First-principles data

[the study of a defect (r2SCAN, along one configuration coordinate)] Al2CS (space group I-42d), Mg on Al's site: defect luminescence FWHM at 300 K = 0.33 eV, defect Huang-Rhys factor S = 4.7
[the study of a defect (r2SCAN, along one configuration coordinate)] forsterite (Mg2O4Si) (space group Pnma), point defect Fe_Si: defect luminescence FWHM at 300 K = 0.78 eV, defect Huang-Rhys factor S = 15.2
[the study of a defect (r2SCAN, along one configuration coordinate)] BBaF2GaO3 (space group P6_3/m), point defect As_F: defect luminescence FWHM at 300 K = 0.63 eV, defect Huang-Rhys factor S = 17.2
[the study of a defect (r2SCAN, along one configuration coordinate)] Cu2GeO3 (space group Cc), point defect Rh_Ge: defect luminescence FWHM at 300 K = 0.31 eV, defect Huang-Rhys factor S = 8.1